DFT results

r2SCAN with HSE06 band edges predicts that Ba_{Rb} in Al6F21NaRb2 (C2) (in the growth regime where the defect forms most readily) (remark: further charges may be stable; By its imaginary polar vibration the perfect crystal would distort at 0 K, and these numbers are for the undistorted form) has a charge-state +1 formation energy (EF at the VB maximum) of -6.37 eV and a charge-state 0 formation energy (EF at the VB maximum) of 1.93 eV. HSE06 predicts that a F_{i}-Al_{Ge} pair in diamond-cubic Ge (Fd-3m) has a net spin magnetic moment ms at defect charge 0 of 0 μB and a net spin magnetic moment ms at defect charge -2 of 0 μB. r2SCAN predicts that a (100)-oriented AgHfO5P surface (C2/c) (top layer O, then O and AgHfOP) has an outward relaxation of surface O atoms relative to the slab center of 0.02 Å. r2SCAN with HSE06 band edges gives v_{Si} in BeP2Si (I-42d) (in the growth regime where the defect forms most readily) (remark: further charges may be stable) a charge-state +2 formation energy (EF at the VB maximum) of 1.53 eV, a charge-state +1 formation energy (EF at the VB maximum) of 1.88 eV, a charge-state 0 formation energy (EF at the VB maximum) of 2.81 eV, a charge-state -1 formation energy (EF at the VB maximum) of 5.08 eV, a charge-state -2 formation energy (EF at the VB maximum) of 6.69 eV and a charge-state -3 formation energy (EF at the VB maximum) of 8.78 eV.